Simulation summary

formula & system & theory & remark & ¹⁷⁷Hf Fermi contact hyperfine interaction [MHz] & axial part (A∥ − A_iso)/2 of the ¹⁷⁷Hf hyperfine tensor [MHz] \\
\hline
monoclinic HfO₂ & nearest-neighbor Ta_Hf–Hᵢ pair, charge -1, spin 1/2, about C1 symmetry, nucleus: Hf with 7 O at 2.01 to 2.28 Å, 3.9 Å from the atom with the most spin & HSE06 hybrid DFT & hardly checked against measurements for such a metal; the isotropic part lacks core polarization & 6.96 & 0.40 \\